Simulation summary

We ran r²SCAN on LuYRh2 (Amm2) and found that its net magnetization is 0.0 μ_B/atom.
When LaIr3Ga2 (P6/mmm) is calculated with r²SCAN, the ρ_calc is 13.39 g cm⁻³ and the D(E_F) is 0.62 per eV per atom.
When Nb3Bi2 (I4/mmm) is calculated with linear response in PBEsol, the electron-phonon mass enhancement parameter λ is 0.55.
We ran r2SCAN+rVV10 on NaUO2(BO3) (Cm) and found that its net magnetization is 0.0 μ_B/atom.
When Li3BeTeCl3 (R3m) is calculated with HSE06, the computed lowest direct bandgap is 4.89 eV.
We ran r²SCAN on CaZnGeO4 (I-4) and found that its maximum thickness-extensional electromechanical coupling k_t² is 8.2 %, its d_33,max is 15.6 pC/N, its piezoelectric coefficient e_33 along the direction of its maximum is 1.05 C/m², its piezoelectric voltage coefficient g_33 along the direction of its maximum is 119.2 mV m/N, its d_h is 0.0 pC/N and its highest piezoelectric charge constant in shear is 47.5 pC/N.
Measurements on PtO (P42/mmc) find a density of 14.1 g/cm³. We ran r²SCAN on PtS-type platinum(II) oxide and found that its ρ_calc is 13.61 g cm⁻³, its ΔE vs. competing phases is 106 meV/atom, its cohesive energy is 4.66 eV atom⁻¹ and its D(E_F) is 0.12 per eV per atom.
We ran r2SCAN+rVV10 on Sr2PbSe3 (P-3m1) and found that its m*_DOS,e is 0.33 m_e, its m*_e along the lightest axis is 0.23 m_e, its heaviest principal electron mass is 0.90 m_e, its energy separation to the next conduction band at the CBM is 1.38 eV, its hole DOS mass is 0.54 m_e and its smallest principal effective mass of holes is 0.44 m_e.
We ran r²SCAN on Rb2TlSn3F9 (Pm) and found that its cell volume per atom is 22 Å3/atom.
When BaZn(CO3)2 (R-3c) is calculated with r²SCAN, the net magnetization is 0.0 μ_B/atom.
We ran r²SCAN on CsGaO2 (Cmc21) (remark: without LO-TO splitting) and found that its ω_max(Γ) is 858 1/cm.
We ran r²SCAN on Ba2AcAu3Si3 (P-6m2) and found that its ρ_calc is 8.17 g cm⁻³, its ΔE vs. competing phases is 26 meV/atom, its cohesive energy is 4.29 eV atom⁻¹ and its D(E_F) is 0.50 per eV per atom.
We ran r²SCAN on KZn2InTe4 (Ama2) and found that its heat of formation is -0.7 eV atom⁻¹.
When K2Si2O5 (P63) is calculated with HSE06, the computed E_g is 6.1 eV.
We ran r2SCAN+rVV10 on Re3SnAs6 (R-3m) (remark: without LO-TO splitting) and found that its ω_max(Γ) is 273 1/cm.
When PdPtP4 (P2_1/c) is calculated with r2SCAN+rVV10, the low-frequency dielectric constant is 21.